Computed values

crystal & case & method & remark & effective correlation energy U for defect charge q = +1 [eV] & effective correlation energy U for defect charge q = 0 [eV] \\
\hline
a C vacancy near the interface of SiO2 on 4H-SiC(1-100) & 2.1 Å into the 4H-SiC from interface 2, at a site bonded to 4 Si & r²SCAN & one site in one model; the defect moves or rebonds away from this site; the same calculation in HSE06 missed its lab check & 0.73 & 0.28 \\